Computed values

compound  space group  case  theory  remark  ⁷⁵As nuclear quadrupole coupling constant [MHz]  EFG asymmetry parameter η  spin-up minus spin-down electron count in the atom's Voronoi cell [electrons]  p contribution to the site's PAW-sphere spin magnetisation [electrons]
zinc-blende GaAs  F-43m  Si on As's site next to Si on As's site, charge -1, spin 1/2, about C2v symmetry, nucleus: As with 4 Ga at 2.44 to 2.48 Å, 4.01 Å from the atom with the most spin, mean of 4 alike  HSE06  probably depends on the cell's size  -12.0  0.34  0.015  0.009